Simulation summary

According to AM05, Co2IrZn (P4/mmm) has a near-Fermi-level density of states (DOS, window half-width ≈ 0.2 eV) of 1.651 states/eV per atom, a ⟨vF⟩ of 1.977 10⁵ m/s, an electron spin polarization in an energy window around EF of -70.67 % and a max. atomic spin moment ms of 1.732 μ_B.

At the SCAN level, tetragonal CaTaNO2 (P4mm, #99) shows a V/N of 13.4 Å³/atom.